Calculated properties

| formula | space group | system | method | remark | result |
|---|---|---|---|---|---|
| Rh7Co | Fm-3m | Ir substituting for Rh (next to 12 Rh), 1 in 28 | PBEsol+DMFT | not the ground state | largest lasting moment of a d shell in the paramagnet 1.266 μB; largest instantaneous moment of a d shell 1.844 μB |
| Mo-Al compound MoAl$_5$ | C2/c | - | PBEsol+DMFT | - | largest lasting moment of a d shell in the paramagnet 0.109 μB; largest instantaneous moment of a d shell 1.726 μB |
| Mn-Ga compound Mn$_3$Ga$_4$ | R$\bar{3}$m | (0001) facet, 13.0 Å thick film | PBEsol+DMFT | - | largest lasting moment of a d shell in the paramagnet 2.769 μB; largest instantaneous moment of a d shell 3.105 μB |
| YCuMnGe$_2$ (yttrium copper manganese germanide) | I$\bar{4}$m2 | neutral manganese monovacancy, 25-atom simulation cell | PBEsol+DMFT | - | largest lasting moment of a d shell in the paramagnet 3.198 μB; largest instantaneous moment of a d shell 3.413 μB |
| FeTaTe$_3$ (iron tantalum telluride) | P2$_1$/m | two-dimensional (2D) nanosheet, thickness 1 layer | PBEsol+DMFT | - | largest lasting moment of a d shell in the paramagnet 1.872 μB; largest instantaneous moment of a d shell 2.338 μB |
| TiCl2 | R3m | sheet, 1 layer | PBEsol+DMFT | - | largest lasting moment of a d shell in the paramagnet 0.057 μB; largest instantaneous moment of a d shell 1.554 μB |
| Ta-Mn compound Ta$_2$Mn | I4/mmm | (001) facet, 4.8 Å thick film | PBEsol+DMFT | - | largest lasting moment of a d shell in the paramagnet 0.670 μB; largest instantaneous moment of a d shell 1.889 μB; mass enhancement of the quasiparticles 1.726 |
| Cu$_2$Bi$_5$O$_{12}$ (copper bismuth oxide) | C2/m | - | PBEsol+DMFT | - | largest lasting moment of a d shell in the paramagnet 0.528 μB; largest instantaneous moment of a d shell 0.934 μB |
| Ru$_2$O$_5$ (ruthenium oxide) | C2/c | - | PBEsol+DMFT | - | largest lasting moment of a d shell in the paramagnet 0.313 μB; largest instantaneous moment of a d shell 1.704 μB |
| NaPdTl2F6 | I4/mmm | Ge substituting for Tl, 1 in 6 | PBEsol+DMFT | - | largest lasting moment of a d shell in the paramagnet 1.815 μB; largest instantaneous moment of a d shell 1.862 μB |
| MnCoGe | P63/mmc | Ni substituting for Ge, 1 in 12 | PBEsol+DMFT | - | largest lasting moment of a d shell in the paramagnet 2.803 μB; largest instantaneous moment of a d shell 3.132 μB |
| Fe-Pt-Pd compound Fe$_7$Pt$_6$Pd | P4/mmm | - | PBEsol+DMFT | - | largest lasting moment of a d shell in the paramagnet 2.677 μB; largest instantaneous moment of a d shell 2.871 μB |
| Co-Al-W compound Co$_8$Al$_7$W | I4/mmm | short dopant–dopant distance | PBEsol+DMFT | - | largest lasting moment of a d shell in the paramagnet 0.319 μB; largest instantaneous moment of a d shell 1.399 μB |
| ordered Co$_5$Mo$_{0.5}$W$_{0.5}$Si$_4$ | I4/mmm | - | PBEsol+DMFT | - | largest lasting moment of a d shell in the paramagnet 0.271 μB; largest instantaneous moment of a d shell 1.744 μB; mass enhancement of the quasiparticles 1.464 |
| CaTi$_2$O$_4$ (calcium titanium oxide) | Cmcm | vanadium incorporated on the titanium sublattice, 1 out of 12 | PBEsol+DMFT | - | largest lasting moment of a d shell in the paramagnet 2.745 μB; largest instantaneous moment of a d shell 2.887 μB |
| Hf$_{12}$Zn$_{11}$CoN$_4$ (hafnium zinc cobalt nitride) | R3m | - | PBEsol+DMFT | - | largest lasting moment of a d shell in the paramagnet 0.194 μB; largest instantaneous moment of a d shell 1.452 μB |